DFT results

crystal; case; theory; remark; ΔEr (each adsorbed species calculated separately) [eV]
Langmuir–Hinshelwood step HCOOH* + F* → HCOO* + HF* on the (111) surface of Rh precovered with 9.9 F per nm²; cell cross-section 1.01 nm^2; r2SCAN+rVV10//rev-vdW-DF2; "not checked against measurements; an adsorbed state may be short-lived; the slab's lower magnetic state isn't used"; -0.74
surface step IrO(acac)* → IrO* + acac* on the Ir(100) surface; acac: acetylacetonate; optB88-vdW//rev-vdW-DF2; this method puts whole depositions too far uphill; -1.03
elementary step Si(CH3)3* → Si(CH3)2* + CH3* over Al/Cu-terminated CuAl2(101) (θ phase); -; optB88-vdW//rev-vdW-DF2; not checked against measurements; 0.27